calcium magnesium tungstate (Ca2MgWO6) (space group P21/c, No. 14) by HSE06, of the electrons alone, at long wavelengths -> linear birefringence 0.024, refractive index 1.961
Sr2LaTaO6 (space group Pc, No. 7) by r2SCAN, of the electrons alone, at long wavelengths -> linear birefringence 0.049, refractive index 2.006
γ-tungstic oxide by r2SCAN, of the electrons alone, at long wavelengths -> linear birefringence 0.318, refractive index 2.307 [experiment: size of the birefringence 0.42 (single crystal, 298 K, maximum birefringence, modified Chaulnes method), refractive index 2.5 (single crystal, 298 K, mean of principal indices, modified Chaulnes method)]
wolframite InTaO4 (space group P2/c) by r2SCAN, of the electrons alone, at long wavelengths -> linear birefringence 0.079, refractive index 2.120
Sc2HfO5 (space group Cmcm, No. 63) by r2SCAN, of the electrons alone, at long wavelengths -> linear birefringence 0.040, refractive index 1.970
Ca2ErTaO6 (space group R3, No. 146) by r2SCAN, of the electrons alone, at long wavelengths -> linear birefringence 0.032, refractive index 1.987
LuMgAlO4 (space group Pnma, No. 62) by HSE06, of the electrons alone, at long wavelengths -> linear birefringence 0.051, refractive index 1.878
Pb2BeSi2O7 (space group P-421m, No. 113) by r2SCAN, of the electrons alone, at long wavelengths -> linear birefringence 0.062, refractive index 1.956
La2MgGeO6 (space group R-3) by HSE06, of the electrons alone, at long wavelengths -> linear birefringence 0.037, refractive index 2.035
yttrium zirconate (Y2Zr2O7) (space group Ama2, No. 40) by HSE06, of the electrons alone, at long wavelengths -> linear birefringence 0.046, refractive index 2.025
Pb4ZnBeSi4O14 (space group P-4, No. 81) by r2SCAN, of the electrons alone, at long wavelengths -> linear birefringence 0.053, refractive index 1.951
La2MoO6 (space group I-42m, No. 121) by HSE06, of the electrons alone, at long wavelengths -> linear birefringence 0.004, refractive index 1.907
aluminium tantalate (AlTaO4) (space group C2/m, No. 12) by r2SCAN, of the electrons alone, at long wavelengths -> linear birefringence 0.087, refractive index 1.910
Mg3Nb2O8 (space group C2/m, No. 12) by r2SCAN, of the electrons alone, at long wavelengths -> linear birefringence 0.045, refractive index 1.859
Sr2ScTaSi2O10 (space group P-1, No. 2) by HSE06, of the electrons alone, at long wavelengths -> linear birefringence 0.086, refractive index 1.815
orthorhombic Sm2TiO5 by HSE06, of the electrons alone, at long wavelengths -> linear birefringence 0.019, refractive index 1.971
CdHfTa2O8 (space group C2/c, No. 15) by HSE06, of the electrons alone, at long wavelengths -> linear birefringence 0.087, refractive index 2.072
strontium metaniobate (SrNb2O6) (space group Pbcn, No. 60) by HSE06, of the electrons alone, at long wavelengths -> linear birefringence 0.099, refractive index 1.988
Sr2ZrSnSi2O10 (space group P21/c, No. 14) by HSE06, of the electrons alone, at long wavelengths -> linear birefringence 0.046, refractive index 1.782
bismuth scandate (BiScO3) (space group R-3, No. 148) by r2SCAN, of the electrons alone, at long wavelengths -> linear birefringence 0.132, refractive index 2.091
stannous tungstate (SnWO4) (space group C2/c, No. 15) by r2SCAN, of the electrons alone, at long wavelengths -> linear birefringence 0.175, refractive index 2.230
pseudobrookite-type Sc2TiO5 by r2SCAN, of the electrons alone, at long wavelengths -> linear birefringence 0.064, refractive index 2.107
thallium(I) tungstate (Tl2WO4) (space group C2, No. 5) by r2SCAN, of the electrons alone, at long wavelengths -> linear birefringence 0.049, refractive index 2.013 [experiment: Tl2WO4 (phase not stated): refractive index 2.08 (at 589 nm)]
orthorhombic perovskite lanthanum indate by r2SCAN, of the electrons alone, at long wavelengths -> linear birefringence 0.034, refractive index 2.116